Q: What does B2GP-PLYP-D3(BJ)//ωB97X-D3(BJ) give for the gas-phase dissociative ionization e⁻ + ZnEt2(SMe2) → ZnEt2⁺ + Me2S + 2 e⁻ (remark: not checked against measurements)?
A: The 0 K thermochemical limit for the reaction is 8.39 eV.

Task: estimate the B2GP-PLYP-D3(BJ)//ωB97X-D3(BJ) result for the gas-phase dissociative electron attachment e⁻ + SiMe(OMe) → SiMe⁻ + OCH3 (remark: not checked against measurements).
Answer: 0 K thermochemical limit for the reaction 3.96 eV

Q: What does B2GP-PLYP-D3(BJ)//ωB97X-D3(BJ) give for the gas-phase ion-pair formation e⁻ + SiF(OMe)3 → Si(OMe)3⁺ + F⁻ + e⁻ (remark: not checked against measurements)?
A: The 0 K thermochemical limit for the reaction is 9.63 eV.

Q: What does B2GP-PLYP-D3(BJ)//ωB97X-D3(BJ) give for the reaction Mo(PF₃)₃(g) + e⁻ → Mo(PF₃)₂(g) + PF₃⁺(g) + 2e⁻ (remark: not checked against measurements; a ground state's spin is unsure)?
A: The 0 K thermochemical limit for the reaction is 14.19 eV.

Q: What does CCSD(T)//ωB97X-D3(BJ) give for the dissociative attachment process e + MnOBr₂ → Br + MnOBr⁻ in the gas phase (remark: not checked against measurements; some of this molecule's thresholds have a large triples correction; spin-contaminated)?
A: The 0 K thermochemical limit for the reaction is -0.49 eV.

Q: What does B2GP-PLYP-D3(BJ)//ωB97X-D3(BJ) give for the gas-phase dissociative ionization e⁻ + c-C4H8 → C4H7 (SMILES [CH]1CCC1) + H⁺ + 2 e⁻ (parent molecule: cyclobutane) (remark: this method's mean absolute error is over its lab check's limit)?
A: The 0 K thermochemical limit for the reaction is 17.70 eV.

Q: What does B2GP-PLYP-D3(BJ)//ωB97X-D3(BJ) give for the reaction HfH₃Cl(g) + e⁻ → HfH₃⁺(g) + Cl⁻(g) + e⁻ (remark: not checked against measurements)?
A: The 0 K thermochemical limit for the reaction is 9.44 eV.

Q: What does r2SCAN-D4//ωB97X-D3(BJ) give for the gas-phase ion-pair formation e⁻ + Ni(PMe3) → Ni⁻ + PMe3⁺ + e⁻ (remark: not checked against measurements; the double hybrid and the other functionals disagree; a ground state's spin is unsure)?
A: The 0 K thermochemical limit for the reaction is 8.11 eV.